1. pair of neutral N and Ca atoms in vacuum, lowest electronic state found: scalar-relativistic r²SCAN energy of the highest occupied orbital at an internuclear distance of 0.9 Å -2.10 eV, energy of the highest occupied orbital at an internuclear distance of 1 Å -1.85 eV, energy of the highest occupied orbital at an internuclear distance of 1.1 Å -2.36 eV, energy of the highest occupied orbital at an internuclear distance of 1.2 Å -2.77 eV, energy of the highest occupied orbital at an internuclear distance of 1.3 Å -3.13 eV, energy of the highest occupied orbital at an internuclear distance of 1.4 Å -3.49 eV
2. an isolated pair of neutral Cl and La atoms, lowest electronic state found: scalar-relativistic r²SCAN energy of the highest occupied orbital at an internuclear distance of 0.6 Å -4.17 eV, energy of the highest occupied orbital at an internuclear distance of 0.7 Å -4.22 eV, energy of the highest occupied orbital at an internuclear distance of 0.8 Å -4.36 eV, energy of the highest occupied orbital at an internuclear distance of 0.9 Å -3.27 eV, energy of the highest occupied orbital at an internuclear distance of 1 Å -2.97 eV, energy of the highest occupied orbital at an internuclear distance of 1.1 Å -2.73 eV